According to PBEsol, the (11-20) surface plane of Mg4Au3Cu in R-3m (9.1 Å thin film) has a WF of 4.03 eV.
According to HSE12+SOC, a slab model of the (110) surface of ZrRhCuIn (approx. thickness 9 Å, Ag instead of the outermost Cu) has a WF of 4.09 eV.
According to r2SCAN+SOC, the (110) surface plane of MoRhPt in I4mm (9.7 Å thin film) has a WF of 4.83 eV.
At the HSE06 level, the (110) surface plane of GdPtSi in I41md (5.8 Å thin film) shows a WF of 3.75 eV.
According to LDA, the (100) surface plane of AgAl3 in P4/nmm (8.6 Å thin film) has a WF of 4.29 eV.
At the PBEsol level, the (11-20) surface plane of CaScB4 in P6/mmm (4.8 Å thin film) shows a WF of 3.34 eV.
According to LDA, the (100) surface of Ba2Bi in I4/mmm (10.4 Å film) has a WF of 0.88 eV.
At the r²SCAN level, the (010) surface plane of Hf2Se3 in P21/m (5.5 Å thin film) shows a WF of 4.32 eV.